Simulation summary

1. titanium at a Σ5 coincidence-site-lattice symmetric tilt boundary in fcc Ir, (310) plane and [001] tilt axis, 1.07 solute atoms per nm²: RPBE (remark: the same calculation in r2SCAN missed its lab check) most negative segregation energy among the sites, from the most stable site in bulk Ir (negative = attractive) -0.21 eV